{"compound": "Br atom loss from gas-phase SnBrI⁻ to give SnI⁻", "method": "ωB97M-V//ωB97X-D3(BJ)", "remark": "not checked against measurements", "dissociation energy at 0 K [eV]": 3.55}
{"compound": "gas-phase dissociation GeMeCl⁺ → GeMe⁺ + Cl", "method": "ωB97M-V//ωB97X-D3(BJ)", "remark": "not checked against measurements", "dissociation energy at 0 K [eV]": 2.29}